wurtzite MgSe [P63mc] ((0001) biaxial strain, ε∥ = +2%, ε⊥ = 0) was studied in GLLB-SC, where its average electron effective mass equals 0.24 mₑ. TiSiC2 [R3m] was studied in PBEsol (remark: doubtful), where its average electron effective mass equals 0.78 mₑ. tetragonal GaAl2P3 [I-4m2] (+1.6% [001] uniaxial strain) was studied in PBEsol, where its average electron effective mass equals 0.34 mₑ. trigonal Al3NP2 [P3m1] was studied in TPSS, where its average electron effective mass equals 0.19 mₑ.